Computed values

Compound  Symmetry  Case  Functional  Surface energy γ [J/m²]
NaNdO$_6$Ti$_2$ (010)  Pmn2$_1$, orthorhombic  -  DFT (r2SCAN)  1.07
Au$_4$PbTh (111)  F$\bar{4}$3m, cubic  -  DFT (r2SCAN)  0.76
KCoS2  P-3m1  (01-11) surface, no spin  r²SCAN+rVV10  0.60
GeI$_2$Y$_2$ (0001)  R$\bar{3}$m, rhombohedral  -  optB86b-vdW  0.14
defect chalcopyrite zinc thiogallate (103)  -  -  r²SCAN+rVV10  0.82
Bi$_2$Hf$_4$NaOs (110)  I4/mcm, tetragonal  -  DFT (r2SCAN)  0.32
AuGaPt$_2$ (100)  P4/mmm, tetragonal  -  DFT (r2SCAN)  1.41
CsGaPt$_2$ (0001)  R$\bar{3}$m, rhombohedral  alt. termination  DFT (PBE)  0.46
fluorite protactinium dioxide (331)  -  -  DFT (PBE)  1.12
CaS$_3$Sn (22$\bar{1}$)  C2/c, monoclinic  -  r²SCAN+rVV10  0.45
CdPt$_3$ (110)  Pm$\bar{3}$m, cubic  -  DFT (PBE)  1.29
La2Ni2In  Cmmm  (010) surface, no spin  DFT (r2SCAN)  1.01
LiMgPdSb (111)  F$\bar{4}$3m, cubic  -  r²SCAN+rVV10  0.76
La4Lu  I4/m  (310) surface  r²SCAN+rVV10  0.95
Ge$_2$S$_3$Te (11$\bar{1}$)  C2, monoclinic  -  r²SCAN+rVV10  0.49
GaNi$_2$Zr (10$\bar{1}$0)  P6$_3$/mmc, hexagonal  non-spin-polarized  DFT (r2SCAN)  2.22